[r2SCAN+rVV10] bilayer of GaSe-type GaInS2 (S-Ga-In-S from the bottom) in AbbA CbbC stacking, sites lettered from the bottom, anions in capitals (remark: not checked against measurements): stacking energy relative to AbbA BaaB = 3.91 meV per unit cell, dipole potential step (upper vacuum relative to lower vacuum) = -792.6 mV, Δne transferred from the lower to the upper layer = -0.42 ×10¹² cm⁻²
[HSE06-D3(BJ) on r2SCAN+rVV10 geometries] a bilayer of GaSe-type Ga2SSe (S-Ga-Ga-Se from the bottom) in AbbA AccA stacking, sites lettered from the bottom, anions in capitals (remark: not checked against measurements; sensitive to the layer spacing, which this method didn't relax): stacking energy relative to AbbA BaaB = 94.91 meV per unit cell
[HSE06-D3(BJ) on r2SCAN+rVV10 geometries] an antiparallel bilayer of GaSe-type GaTe in AbbA CbbC stacking, sites lettered from the bottom, anions in capitals (remark: not checked against measurements; sensitive to the layer spacing, which this method didn't relax): stacking energy relative to AbbA BaaB = -6.55 meV per unit cell
[r2SCAN+rVV10] bilayer of GaSe-type GaInSe2 (Se-Ga-In-Se from the bottom) on GaSe-type GaInSe2 (Se-In-Ga-Se from the bottom) with its upper layer shifted 5/12 of the cell's long diagonal from AbbA AccA stacking, sites lettered from the bottom, anions in capitals, AbbA BaaB is at 1/3 (remark: not checked against measurements): stacking energy relative to AbbA BaaB = 8.85 meV per unit cell, perpendicular distance between facing atomic planes of neighbouring layers = 3.328 Å
[LDA] AP-stacked bilayer of GaSe-structured InTe with the AbbA CbbC stacking sequence, sites lettered from the bottom, anions in capitals (remark: not checked against measurements): stacking energy relative to AbbA BaaB = -12.61 meV per unit cell, perpendicular distance between facing atomic planes of neighbouring layers = 2.980 Å, rigid-layer shear mode frequency = 16.0 cm-1, interlayer breathing mode of rigid layers = 20.7 cm-1